Simulation summary

With rev-vdW-DF2, we obtain for the surface reaction HCOOH(ads) + Br(ads) → HCOO(ads) + HBr(ads) on Mo(321) bearing 6.3 preadsorbed Br per nm² (surface cell area 1.11 nm²) (remark: the layer rearranges into a higher form than its reference, and a lower one may exist) a O-H distance in the transition state (breaking bond) of 1.98 Å, a H-Br distance in the transition state (forming bond) of 1.47 Å, a magnitude of the transition state's imaginary frequency (rigid slab) of 337 cm-1, a net Bader charge on the adsorbate in the transition state of -1.44 e and a zero-point correction to the forward barrier of -0.13 eV.
With rev-vdW-DF2, we obtain for the reaction H2O2* → OOH* + H* on Ir(111) precovered with 7.8 Cl per nm² (1.03 nm² cell) (remark: the layer rearranges into a higher form than its reference, and a lower one may exist; the search may have missed a lower arrangement of the layer; a reactant or product has no intact minimum) a O-H distance in the transition state (breaking bond) of 1.50 Å, a magnitude of the transition state's imaginary frequency (rigid slab) of 329 cm-1, a net Bader charge on the adsorbate in the transition state of -0.15 e and a zero-point correction to the forward barrier of -0.17 eV.